First-principles data

Q: What does r2SCAN give for an O atom (bonded to 3 Ga; 2.77 Å from the defect) at an O vacancy (charge 0; the missing O was bonded to 3 Ga; nearest metals Ga at 1.4 Å, Ga at 1.6 Å, Ga at 2.3 Å, In at 3.2 Å and In at 3.7 Å) in indium gallium oxide (amorphous, 1 In per 2 Ga) (remark: not checked against measurements; a learned potential made the glass; includes a lasting rearrangement of the glass; with the core hole its sign may differ)?
A: The O 1s XPS binding energy shift (initial-state approximation) referenced to the mean of all O sites in the defect-free film is 0.65 eV and the initial-state O 1s core-level binding energy shift relative to the same atom in the defect-free structure is 0.45 eV.

Task: estimate the r2SCAN result for ZrO₂:(Ga,V) in the polar Pca2₁ phase, on 9.38% and 9.38% of cation sites respectively (fully relaxed, single Zr₂₆Ga₃V₃O₆₄ SQS) (remark: not checked against measurements; the polar phase is strongly distorted).
Answer: arithmetic mean of the Voigt and Reuss bulk moduli 151 GPa and VRH shear modulus 65 GPa

Task: estimate the r2SCAN result for an O atom (bonded to 2 In and 1 Ga; 3.78 Å from the defect) at interstitial H (charge -1; as a hydroxyl; nearest metals Ga at 2.3 Å, Zn at 2.6 Å, Ga at 2.6 Å, In at 2.8 Å and Zn at 2.9 Å) in amorphous indium gallium zinc oxide with an atomic ratio of In:Ga:Zn = 1:4:1 (remark: not checked against measurements; a learned potential made the glass; metals trap two of the electrons, and in HSE06 such forms are almost never as stable as charge +1; includes a lasting rearrangement of the glass; without the cell's charged background, about 0.2 eV higher per unit of positive charge; with the core hole its sign may differ).
Answer: O 1s XPS binding energy shift (initial-state approximation) referenced to the mean of all O sites in the defect-free film -0.29 eV and initial-state O 1s core-level binding energy shift relative to the same atom in the defect-free structure -0.16 eV

Task: estimate the transition-state theory on PBEsol result for a homoepitaxial Ru adatom at the A step of Ru(0001) (square microfacet, Ni in every third edge site) (remark: the same calculation in r2SCAN+rVV10 missed its lab check on barriers; functionals disagree on its spin; the added element's arrangement is assumed).
Answer: jump rate per path parallel to the step at its foot, 25 °C 1.1e-14 s⁻¹, jump rate per path parallel to the step at its foot, 100 °C 2.9e-09 s⁻¹, jump rate per path parallel to the step at its foot, 250 °C 0.0042 s⁻¹ and jump rate per path parallel to the step at its foot, 400 °C 11 s⁻¹

Q: What does r2SCAN give for a Ga atom (bonded to 5 O; 2.32 Å from the defect) at an O vacancy holding one H (charge +1; as H on metal; the missing O was bonded to 4 Ga; nearest metals Ga at 1.9 Å, Ga at 2.2 Å, Ga at 2.3 Å, Ga at 2.5 Å and Ga at 3.3 Å) in indium gallium oxide (amorphous, 1 In per 5 Ga) (remark: such values missed their lab check; a learned potential made the glass)?
A: The gallium-71 quadrupolar coupling C_Q is -16.2 MHz and the electric field gradient asymmetry parameter is 0.17.

Q: What does LAK on r2SCAN geometries give for an O atom (bonded to 1 In and 2 Ga; 3.68 Å from the defect) at an O vacancy holding one H (charge -1; as H on metal; the missing O was bonded to 3 In; nearest metals In at 1.7 Å, In at 1.7 Å, In at 2.2 Å, Zn at 3.1 Å and Zn at 3.3 Å) in InGaZnO₄ (amorphous, low density, 4.75 g/cm³) (remark: such values missed their lab check; a learned potential made the glass; it may ionize in a larger cell; metals trap two of the electrons, and in HSE06 such forms are almost never as stable as charge +1)?
A: The ¹⁷O quadrupolar coupling constant C_Q is 4.93 MHz.

Q: What does RPBE//r2SCAN+rVV10 give for the reaction ZrH3* + F* + H2(g) → ZrH4* + HF(g) at a top Zr atom (originally bonded to 6 F; already out on the surface, 6.4 Å from its lattice site) on fluorinated (1̄11) surface of monoclinic ZrO₂ with 18.0 F atoms per nm² (1.33 nm² supercell with the surface rebuilt) (remark: not checked against measurements; includes a rearrangement of the surface; the surface has many rebuilt forms, and lower ones may exist; the surface is metastable, as it has a lower form)?
A: The reaction energy ΔE for taking up the ligand is 2.00 eV.

Q: What does r2SCAN+rVV10 give for a lone In adatom on TiN(111) with a complete NH adlayer where the next N atoms would sit (prior to any reaction with the substrate) (remark: this method missed its lab check; an idealized termination)?
A: The energy gain on adsorption of an isolated atom, E(slab) + E(free atom) − E(adatom/slab) is 2.01 eV.

Task: estimate the HISS result for a pair made of a F interstitial and a Si-on-C antisite defect in 4H-SiC in P6₃mc, hexagonal (at a hexagonal (h) C lattice site, total spin moment 0 μB in the +1 charge state and 1 μB in the 0 charge state, a metastable rather than ground state in the +1 charge state) (remark: one charge is never the lowest (negative U); from an extrapolated curve; such values missed their lab check).
Answer: relaxation energy in charge state 0, from the equilibrium geometry of charge state +1 1.38 eV

Task: estimate the ωB97X-D3(BJ) result for the gas-phase abstraction WH2Cp2 + Br → WHCp2 + HBr.
Answer: reacting W-H bond length in reactant 1 1.70 angstrom, Mayer bond order of the reacting W-H bond in the first reactant 0.90 and Hirshfeld charge q_W in reactant 1 0.17 e

Q: What does r2SCAN molecular dynamics give for the gallium recoil atom in cubic GaP in F4̄3m, cubic (4-fold coordinated by P, 144 atoms in the cell, 0 K, knock-on direction ≈3° from [110] and 38° from an outward bond vector, Ga atom 3.9 Å ahead and 0.2 Å off that line) (remark: not checked against measurements)?
A: The threshold displacement energy for any permanent damage is 13.7 eV and the TDE for Frenkel pair production (PKA or any other atom) is 13.7 eV.

Task: estimate the DD-r2SCAN result for a pair made of a Hf atom occupying a Si lattice site and a F atom occupying an O lattice site in α-quartz SiO₂ (total magnetization (μB): 1 for q = 0, 0 for q = -1, metastable minimum for q = 0) (remark: one charge is never the lowest (negative U); it has rearranged away from the named sites; one vibration describes it poorly; other motions may carry the capture; such barriers missed their lab check, and real ones can be far lower).
Answer: Marcus barrier for valence-band hole capture by the -1 charge state 1.04 eV

Q: What does PBEsol on HSE06 geometries give for Al on Ti's site next to F on O's site in anatase TiO2 in I41/amd (charge +1, spin 1/2, about C1 symmetry, nucleus: O with 1 Al at 1.84 Å and 2 Ti at 1.90 to 1.98 Å, 2.65 Å from the atom with the most spin) (remark: a lower, rearranged state exists)?
A: The a_iso(¹⁷O) is -7.45 MHz, the anisotropic ¹⁷O hyperfine coupling constant b (A∥ = a + 2b) is -12.5 MHz, the ¹⁷O quadrupole coupling constant is -1.09 MHz and the Voronoi spin population of the atom is 0.080 electrons.

Task: estimate the r2SCAN+rVV10 result for a loss peak (mostly the O-H stretch of weakly hydrogen-bonded OH bonded to two Hf; the higher in wavenumber of 2 such) in the infrared difference spectrum (after less before, reacting groups only, field normal to the surface, 20 cm-1 line width) of the step O-H* + O-HfCl3* → (O)2HfCl2* + HCl (earlier: HfCl4 binds at O-H and loses Cl as HCl) on amorphous HfO2 with 6.7 OH per nm² (1.2 nm² cell) (remark: not checked against measurements; one small patch, and a learned potential made the glass; the product may have lower forms).
Answer: I_IR lost per cell (one line of equal height) 61 km/mol

Task: estimate the r2SCAN with semicore states result for a Ga atom (bonded to 4 O at 1.84 to 1.91 Å) (the lower in coupling of 2 such) in amorphous indium gallium zinc oxide with an atomic ratio of In:Ga:Zn = 1:2:1 (quenched, defect-free, sample ID 6) (remark: such values missed their lab check; a learned potential made the glass).
Answer: gallium-71 quadrupolar coupling C_Q 27.0 MHz

Task: estimate the HSE06 on r2SCAN+rVV10 geometries result for the antipolar Pbca phase of ZrO₂ with 3.12% of anion sites occupied by N and 1.56% of O sites left vacant for charge compensation (Zr₃₂O₆₁N₂ cell, energetically most favorable orientation of this phase when held to the polar phase's (001) plane at 0% equibiaxial strain) (remark: not checked against measurements).
Answer: calculated E_gap (counting any defect levels) 4.55 eV

Q: What does ωB97M-V/SMD//B3LYP-D4 give for the aqueous oxidation of the Si-P bond of SiH2(OH)-PH2 (a cluster model of phosphorus-doped silicon) by ClO⁻ (stepwise oxidation mechanism, 3 additional explicit waters, etchant concentration 1 mol/L) (remark: this method missed its lab check)?
A: The electronic complexation energy (reactant complex minus separated reactants) is -42.2 kJ/mol, the electronic energy of the first transition state (Si-O bond formation) relative to the separated reactants is -34.1 kJ/mol, the relative electronic energy of the adduct intermediate (separated reactants set to zero) is -46.8 kJ/mol, the electronic energy of the second transition state relative to the separated reactants (P-O forms, Si-P breaks and O-Cl breaks) is -18.4 kJ/mol and the product complex (PC) electronic energy relative to infinitely separated reactants is -454.8 kJ/mol.

Task: estimate the r2SCAN ΔSCF result for a Zn atom (neighbours O at 1.96, 2.05 and 2.08 Å; H at 1.75 Å; nearest metal Zn at 2.86 Å; 1.75 Å from the defect) at an O vacancy holding two H (charge 0; as two H on metals; the missing O was bonded to 3 In and 1 Zn; nearest metals In at 1.7 Å, Zn at 2.3 Å, In at 2.4 Å, In at 2.7 Å and In at 3.6 Å) in indium zinc oxide (amorphous, 1 In per 3 Zn) (remark: not checked against measurements; a learned potential made the glass).
Answer: zinc 2p core-level binding energy minus its mean value in the film without defects 0.18 eV

Q: What does rev-vdW-DF2 give for the surface reaction SiHCl₃(ads) → SiHCl₂(ads) + Cl(ads) on NiSi(111) (Ni/Si termination, Ni precoverage 7.8 nm⁻²) (slab cell with a surface area of 1.16 nm²) (remark: this method missed its lab check on clean surfaces' barriers; only an estimate, as no saddle converged)?
A: The transition-state energy relative to the gas-phase reactant is -1.43 eV.

Task: estimate the HSE06 on r2SCAN geometries result for an O atom (bonded to 3 In; 3.82 Å from the defect) at an O vacancy holding one H (charge +1; as H on metal; the missing O was bonded to 1 In and 2 Ga; nearest metals Ga at 1.6 Å, In at 2.1 Å, Ga at 2.1 Å, In at 3.5 Å and Ga at 3.7 Å) in indium gallium oxide (amorphous, 1 In per 1 Ga) (remark: such values missed their lab check; a learned potential made the glass).
Answer: ¹⁷O quadrupolar coupling constant C_Q 5.34 MHz

Q: What does LAK on r2SCAN geometries give for GaSb (F-43m) with Be on 6.25% of the Ga sites (1.1×10²¹ cm⁻³) (periodic array of neutral dopants, at the undoped r2SCAN+rVV10 lattice, no spin-orbit coupling) (remark: not checked against measurements)?
A: The ratio of doped to pristine band group velocity at the Fermi level, with supercell folding corrected for is 0.99, the retained spectral weight (unfolded band, Fermi surface) is 99 %, the Be-projected weight of the band at E_F is 1.4 % and the host band weight on the substitution site before doping (at the Fermi surface) is 1.5 %.

Q: What does PBEsol give for Ruddlesden-Popper Sr₄Ti₃O₁₀ with 2 Sr replaced by Ba per 2 formula units (lowest arrangement found, stress-free, space group Cm, the ideal Ruddlesden-Popper cell's axes a ≤ b, single domain at 0 K and fixed strain) (remark: the same calculation in r2SCAN+rVV10 missed its lab check; a very soft mode makes the permittivity uncertain along one axis; functionals disagree over twofold along one direction; functionals disagree on whether it's polar; the cell is polar, so this may be a frozen ferroelectric's response)?
A: The smallest principal component of the static permittivity tensor is 43.3, the principal static dielectric constant ε_2 (ε_1 ≤ ε_2 ≤ ε_3) is 437 and the static dielectric constant κ along the highest-permittivity principal axis is 620.

Q: What does ωB97M-V/SMD//B3LYP-D4 give for aqueous Al-N scission with OH⁻ as the etching species (AlF₂(H₂O)-NHAl(OH)₂(H₂O) cluster for AlN) (hydrolysis reaction, 3 additional explicit waters, etchant concentration 1 mol/L) (remark: this method missed its lab check; includes the metal's uptake of water; the metal may hold too few waters; forms with a further bridge, which can be much lower, were left out)?
A: The electronic complexation energy (reactant complex minus separated reactants) is -149.0 kJ/mol, the transition-state electronic energy for Al–N bond cleavage relative to separated reactants is -95.6 kJ/mol and the product complex (PC) electronic energy relative to infinitely separated reactants is -179.4 kJ/mol.

Task: estimate the HSE06 on r2SCAN geometries result for interstitial Pd at the 90° Shockley partial in Si in Fd-3m (Burgers vector 1/6⟨112⟩, line along ⟨110⟩, glide plane (111), core structure: glide set, with the single-period reconstruction, one defect per 15.4 Å of line) (remark: the same calculation in r2SCAN missed its lab check; the clean core has a lower form, which was corrected for).
Answer: segregation energy to the dislocation with E_F at VBM + 0.1 eV, sign chosen so that positive means attraction 0.85 eV and segregation energy to the dislocation with E_F at VBM + 0.98 eV, sign chosen so that positive means attraction 0.85 eV

Task: estimate the HSE06 on r2SCAN geometries result for an O atom (bonded to 1 Ga and 3 Zn; 3.63 Å from the defect) at an O vacancy with one H 3.9 Å away (charge -1; as H on metal; the missing O was bonded to 4 Zn; the metals nearest to the vacant site are Zn at 1.6 Å, Zn at 1.8 Å, Zn at 1.9 Å, Zn at 2.1 Å and Zn at 2.9 Å) in gallium zinc oxide (amorphous, 1 Ga per 2 Zn) (remark: such values missed their lab check; a learned potential made the glass; it may ionize in a larger cell; metals trap two of the electrons, and in HSE06 such forms are almost never as stable as charge +1).
Answer: ¹⁷O quadrupolar coupling constant C_Q 1.93 MHz

Task: estimate the rev-vdW-DF2//r2SCAN+rVV10 result for the reaction HF(g) → HF(surface, split or whole) on fluorinated ZnO(101̄0) (wurtzite, rearranged, with F) + 6.0 adsorbed HF per nm² (1.34 nm² slab cell) (remark: not checked against measurements; a rebuilt layer, which a real surface needn't reach).
Answer: avg. reaction energy, zero to current coverage -0.95 eV and avg. reaction energy, initial coverage 4.5 nm⁻², final coverage as stated -1.32 eV

Q: What does optB88-vdW//rev-vdW-DF2 give for the decomposition of surface-bound Co(CH₂CHCH₂)(CO)₃ to surface-bound Co(CH₂CHCH)(CO)₃ and H on Si-terminated CoSi₂(111) bearing an H precoverage of 8.1 per nm² (slab cell with a surface area of 1.49 nm²) (remark: the same calculation in rev-vdW-DF2 missed its lab check on clean surfaces' barriers; the layer has a lower arrangement that the search missed; the barrier may be far too high, as the path may not begin at the reactant's lowest pose)?
A: The energy barrier for the surface reaction from the adsorbed initial state is 1.14 eV.

Q: What does PBE0-D3(BJ)//ωB97X-D3(BJ) give for the ligand redistribution Ga(C₂H₅)₃(g) + GeH₄(g) → GaH(C₂H₅)₂(g) + GeH₃CH₂CH₃(g) (remark: not checked against measurements)?
A: The H(products) − H(reactants) at 298 K is -0.9 kJ/mol.

Q: What does LAK on r2SCAN geometries give for an O atom (neighbours In at 2.07 Å (which has 5 O), In at 2.15 Å (6 O), In at 2.33 Å (7 O), In at 2.38 Å (7 O); 3.71 Å from the defect) at an O vacancy holding one H (charge 0; as H on metal; the missing O was bonded to 2 In and 2 Ga; nearest metals In at 1.8 Å, Ga at 2.1 Å, In at 2.5 Å, Ga at 2.9 Å and In at 3.0 Å) in indium gallium oxide (amorphous, 2 In per 1 Ga) (remark: not checked against measurements; a learned potential made the glass; it may ionize in a larger cell; this form is never the stable one in HSE06)?
A: The ¹⁷O isotropic hyperfine coupling constant is -28.3 MHz, the principal ¹⁷O HFCC (smallest in magnitude) is -19.5 MHz, the principal ¹⁷O hyperfine coupling constant of intermediate magnitude is -19.7 MHz and the ¹⁷O hyperfine principal value (largest in magnitude) is -45.5 MHz.

Task: estimate the ωB97M-V//r2SCAN+rVV10 result for the reaction Y(NMe2)* + F* + HNMe2(g) → Y(NMe2)2* + HF(g) at a top Y atom (originally bonded to 3 O and 3 F) on fluorinated bixbyite Y2O3(111), with 3.1 F per nm² (1.94 nm² cell) (remark: not checked against measurements; a state may be metastable).
Answer: reaction energy ΔE for taking up the ligand 2.09 eV

Task: estimate the r2SCAN + T-matrix result for Pt on Al's site in α-Al2O3 in R-3c (charge +1) (remark: not checked against measurements; the defect's scattering is probably a little low; a charged defect's resonance can depend on the cell's size).
Answer: frequency of the lowest phonon-scattering resonance, sharp or broad, determined from scattering phase shifts 4.8 THz

Q: What does r2SCAN+rVV10//rev-vdW-DF2 give for the reaction IrCl3* → IrCl2* + Cl* on Ir(111) precovered with 21.3 B per nm² (1.03 nm² cell) (remark: the same calculation in rev-vdW-DF2 missed its lab check on clean surfaces' barriers; the barrier may be too high, as the path starts above the reactants' lowest state; the saddle has no imaginary mode on a rigid slab; the surface itself rearranges; the search may have missed a lower arrangement of the layer)?
A: The transition-state energy relative to the gas-phase reactant is -5.54 eV.